DFT results

At the HSE06 on r²SCAN geometries level, SiGe (F-43m) with Ga on 3.12% of the Ge sites (7.3×10²⁰ cm⁻³) (ordered alloy, periodic array of neutral dopants, at the undoped r2SCAN lattice, no spin-orbit coupling) (remark: this method missed its lab check) shows a hole conductivity effective mass of 0.321 m_e and an intraband plasma frequency of 1.78 eV.
At the PBE0-D3(BJ)//ωB97X-D3(BJ) level, the product complex of the gas-phase protolysis Rh(CH2CHCH2)(CO)2 + HI → RhI(CO)2 + CH3CHCH2 (singlet) (remark: not checked against measurements) shows an enthalpy change from the free reactants at 298 K of -121.2 kJ/mol.
According to r²SCAN+rVV10//rev-vdW-DF2, the dissociation of adsorbed SiH into adsorbed H and Si on Ru(0001) with 11.8 preadsorbed F atoms per nm² (surface cell area 1.02 nm²) (remark: the same calculation in rev-vdW-DF2 missed its lab check on clean surfaces' barriers; only an estimate, as no saddle converged) has an E_a of the reverse step, with the products adsorbed apart as the reference of 0.09 eV and a ΔE_a,app (covered − clean), with gas-phase reference states of 2.04 eV.
According to PBE0-D3(BJ)/SMD//B3LYP-D4 with 12 explicit outer waters, the binding of S₂O₃²⁻ to [Ag(H₂O)₄]⁺ in water to give [Ag(S₂O₃)(H₂O)]⁻ and 3 H₂O (ligand, in any protonation state: thiosulfate) (remark: the same calculation in ωB97M-V/SMD missed its lab check; the method's mean absolute error on like measurements is 2.2 log units) has a log10 of the complex formation constant at 25 °C of 8.7.
According to r2SCAN, an O atom (bonded to 2 Ga and 1 Zn; to 3 Ga and 1 Zn without the defect; 3.03 Å from the defect) at an O vacancy holding one H (charge +1; as H on metal; the missing O was bonded to 2 In and 1 Ga; nearest metals Ga at 1.9 Å, In at 2.0 Å, In at 2.4 Å, Ga at 3.3 Å and Zn at 3.4 Å) in amorphous InGaZnO4 (cooled at 3 K/ps) (remark: such values missed their lab check; a learned potential made the glass) has a NQCC C_Q for ¹⁷O of 3.29 MHz and an EFG tensor asymmetry of 0.78.
According to r²SCAN-D4/SMD//B3LYP-D4, the aqueous cleavage of the Si-O bond of Si(OH)2-O in the ring Si(OH)2O(Si(OH)2O)3 (a cluster model of SiO2) by HF (1 M etchant, 3 more waters treated explicitly, associative channel) (remark: this method missed its lab check; in ωB97M-V/SMD it lies below a neighboring minimum, so is no barrier from that side) has a ΔG‡(TS2, H transfer) measured from the separated reactants at 25 °C of 19.7 kJ/mol and a G_rel of the 3rd TS (H transfer, T = 25 °C, zero at separated reactants) of 23.7 kJ/mol.
At the DD-PBE0 level, N_O in amorphous Ga-Zn oxide (Ga:Zn = 2:1) (O site originally coordinated by two Ga (1.85, 1.92 Å) and two Zn (2.20, 2.24 Å), Fermi level at the CBM, relative to ½N₂ and ½O₂) (remark: a learned potential made the glass; not checked against measurements, and a related check on crystals missed; a single hole may be bound too weakly; one site in one model; may include the glass's own relaxation) shows a formation energy in charge state 0 of 4.85 eV.
According to a collision-limit estimate on CCSD(T)//PBE0-D3(BJ), the gas-phase reaction ScCp2(NMe2) → ScCp2 + NMe2 (remark: not checked against measurements) has an upper-bound log10 k(p→∞) at 200 °C, with k in s⁻¹ of -16.3, an upper-bound log10 k(p→∞) at 300 °C, with k in s⁻¹ of -9.9 and an upper-bound log10 k(p→∞) at 400 °C, with k in s⁻¹ of -5.5.
According to r²SCAN-D4//ωB97X-D3(BJ), the gas-phase ion-pair formation e⁻ + TaCl5(thf) → TaCl5⁻ + THF⁺ + e⁻ (thf: tetrahydrofuran) (remark: not checked against measurements) has a thermodynamic threshold (T = 0 K) of 7.64 eV.
According to HSE06 + transition-state theory with a kT/h prefactor, near-interface oxygen vacancy in a-Al₂O₃/a-In₃GaZn₂O₈ (2.4 Å into the amorphous In3GaZn2O8 from interface 2, total charge +1, reaction: H in the O vacancy → the vacancy + H on a nearby anion) (remark: one path at one site in one model; may include a change elsewhere in the stack; not checked against measurements) has a log10 of the ZPE-corrected forward rate constant in s⁻¹ at 125 °C of 1.6, a log10 of the ZPE-corrected forward rate constant in s⁻¹ at 400 °C of 6.4, a log10 k_r (s⁻¹, ZPE-corrected, T = 125 °C) of 0.9 and a log10 k_r (s⁻¹, ZPE-corrected, T = 400 °C) of 6.0.
At the rev-vdW-DF2 level, Ag_Ir in IrAl(110) (Al/Ir-terminated, site depth 2.3 Å) shows an Ag z-coordinate relative to the top atoms of the clean slab (positive towards vacuum) of -2.22 Å, a displacement Δr of Ag from its nominal lattice site of 0.13 Å, a d_min(Ag–Al) of 2.66 Å, a d_min(Ag–Ir) of 2.92 Å, a net Bader charge of Ag of -0.68 e and a Δr_max (host atoms) of 0.20 Å.
At the r²SCAN-D4/SMD//B3LYP-D4 level, B–O hydrolysis by H2O(l) in borosilicate glass modeled as the BF₂–OSi(OH)₃ cluster (associative reaction in pure water with 3 more waters included explicitly) (remark: this method missed its lab check; no saddle was found, so a constrained structure stands in for it; in ωB97M-V/SMD it lies below a neighboring minimum, so is no barrier from that side) shows a first transition-state free energy referenced to the reactants at infinite separation (boron–oxygen bond formation, 25 °C) of 1.8 kJ/mol.
At the PBEsol ΔSCF on HSE06 geometries level, an O atom (bonded to 1 Si at 1.62 Å and 2 Hf at 2.08 to 2.28 Å; 0.5 Å into the amorphous SiO2 from the SiO2/Hf0.5Zr0.5O2 interface nearest the channel's lower face) in a stack of Hf0.5Zr0.5O2/SiO2 on Si(001) (remark: atoms' shifts narrowly missed their lab check; one small model of the interface) shows an O 1s BE shift (vs. mean line inside the a-SiO₂ on top of the channel) of -0.21 eV, an initial-state part of ΔE_B(O 1s) w.r.t. the mean E_B of interior sites in the amorphous SiO₂ atop the channel of 0.41 eV and an O 1s CLS, final-state part (ref. mean line inside a-SiO₂ on top channel face) of -0.62 eV.
According to LAK on r²SCAN geometries, an O atom (bonded to 1 In and 2 Ga; 2.97 Å from the defect) at an O vacancy holding two H (charge +2; as one H on metal and a hydroxyl; the missing O was bonded to 1 In, 2 Ga and 1 Zn; nearest metals Ga at 1.7 Å, Ga at 2.2 Å, In at 2.4 Å, Zn at 2.5 Å and Zn at 3.6 Å) in amorphous In-Ga-Zn oxide (In:Ga:Zn = 1:2:1) (remark: such values missed their lab check; a learned potential made the glass) has a NQCC C_Q for ¹⁷O of 5.66 MHz.
At the DD-RSH-CAM level, In_Sn in rutile tin(IV) oxide (remark: a lower state may be missing; this method missed its lab check on levels) shows a ZPL position for electron capture by a center of charge 0 of 2.36 eV, a reorganisation energy λ for electron capture by a centre of charge 0 of 1.36 eV, an average vibrational quantum for electron capture by a centre of charge 0 of 48 meV, a lower limit of the Huang-Rhys parameter for electron capture at q = 0 of 28.6, a classical barrier for nonradiative electron capture in the 0 charge state of 0.18 eV and a peak photon energy emitted if electron capture by the 0 charge state is radiative of 1.00 eV.
At the rev-vdW-DF2 level, the reaction W((CH3)3CN)2(N(CH3)2)2* → W(CH3C(CH2)(CH3)N)((CH3)3CN)(N(CH3)2)2* + H* on Si-terminated tetragonal WSi2(112) (remark: this method puts whole depositions too far uphill) shows a reaction energy at infinite separation of the adsorbed species of -0.90 eV.